First-principles data

Cu2SbPS8 in #5 by LDA => volume 21.6 Å³ per atom
Li2InGaTe4 in I-4 by PET-OMat-S (machine-learned potential) => volume 32.5 Å³ per atom
In2Ga2PAs3 in P3m1 by rMS-RPBEl => volume 25.6 Å³ per atom
YZnAs in #187 by r²SCAN => volume 19.9 Å³ per atom